monoclinic ordered WSe$_{1.75}$Te$_{0.25}$ (Cm, no. 8); GFN1-xTB (tight binding) (remark: doubtful); electron band mass: 0.57 m₀
trigonal ordered SnS$_{1.5}$Se$_{0.5}$ (P3m1, no. 156), +2% biaxial strain in the (0001) plane; PBE+D3(BJ); electron band mass: 0.35 m₀